Calculated properties

## rhombohedral Ca1 I1 Mg1 Sb1 in R-3m
r2SCAN+D3(BJ) results
remark: without LO-TO splitting
highest optical phonon frequency at Γ: 266 cm⁻¹

## cubic Hf1 Pd1 Pt1 Y1 in F-43m
optB86b-vdW results
DOS within ~0.2 eV of E_F: 0.816 states/eV per atom
Fermi velocity averaged over the Fermi surface: 4.753 10⁵ m/s